First-principles data

a film of rhombohedral Ba₃Nb₂O₈ (0001) on SiC (111)B (F4̄3m) was studied in r²SCAN+rVV10, where its interfacial work of separation equals 1.87 J/m^2 and its shortest nearest-neighbour distance across the interface equals 1.66 angstrom.

a film of tetragonal CuInSe₂ (110) on triclinic Te₃SeO₈ (001) was studied in r²SCAN+rVV10, where its interfacial work of separation equals 0.297 J/m^2, its shortest nearest-neighbour distance across the interface equals 2.18 angstrom and its interface dipole equals 1.11 eV.